First-principles data

formula; symmetry; case; functional; remark; result
Cs3AgGe4; Pmmn; -; PBEsol; -; compression modulus 18 GPa
GaAl4PAs4; Imm2; -; MACE-MPA-0 (machine-learned potential); -; cell volume per atom 23 Å3/atom
IrInS4; P2/m; -; PET-MAD-S 1.6 (machine-learned potential); without LO-TO splitting; highest phonon wavenumber at q = 0 (without LO–TO splitting) 416 cm-1
VW7; P4/mmm; -; PET-OMat-S (machine-learned potential); -; "shear modulus (VRH average) 126.1 GPa; modulus of elasticity (Hill average) 329.2 GPa; c11 446.6 GPa; c12 209.3 GPa; c13 187.9 GPa; c33 471.0 GPa"
Cr2NiAu; P4/mmm; -; rev-vdW-DF2; -; "DOS within ~0.4 eV of E_F 1.068 states/eV per atom; max. atomic spin moment m_s 2.100 μB"
NiAs-type MgTe; P63/mmc; under uniaxial strain of -1% in the [1-100] direction; PBEsol; -; "orientationally averaged effective hole mass (harmonic average) 0.337 m0; energy difference ΔE with respect to the unstrained lattice 0.509 meV atom⁻¹; axial stress under uniaxial loading (tensile positive) -0.623 GPa"
Nb3MoAl2C2; P3m1; -; HSE12s; -; "c33 318.2 GPa; c44 162.1 GPa; ν_H 0.233; longitudinal wave velocity of the polycrystalline aggregate 7.434 km s⁻¹; polycrystalline shear wave velocity 4.389 km s⁻¹; Θ_D (elastic) 600.9 K"
melilite-type Ba2CuGe2O7; -; -; PBEsol; -; net magnetic moment μ 0.1 μB/atom
MgMn2O4; Fd-3m; in the MgNi2O4 lattice; LDA; -; "DOS within ~0.4 eV of E_F 0.602 states/eV per atom; DOS spin polarization near E_F -78.43 %; max. atomic spin moment m_s 1.933 μB"
GeBi2Te4; R-3m; -; LDA; -; orientationally averaged effective hole mass (harmonic average) 0.053 m0
CaMg2Ru; Cmcm; -; vdW-DF2; -; ΔH_f -0.2 eV atom⁻¹
TiNi5; Cmmm; ε_biax = -1.5% in the (001) plane; HSE06; -; "DOS within ~0.2 eV of E_F 0.450 states/eV per atom; energy difference ΔE with respect to the unstrained lattice 4.489 meV atom⁻¹; mean biaxial stress (tension positive) -4.292 GPa"